Computed values

Calculations on Ni₂PtFe (Pmmm) ((001) plane strained biaxially by +1.6%, remaining dimensions unchanged) with WC yield a net spin moment of 1.1 μB/atom.